[PBEsol on HSE06 geometries] wurtzite GaN (P63mc, no. 186), Sb_N, charge +1, spin 1/2, about C1 symmetry, nucleus: Ga with 3 N at 1.91 to 1.94 Å and 1 Sb at 2.42 Å, 2.42 Å from the atom with the most spin: ⁶⁹Ga nuclear quadrupole coupling eQV_zz/h = 21.6 MHz, site spin magnetisation (Voronoi-cell integration) = 0.029 electrons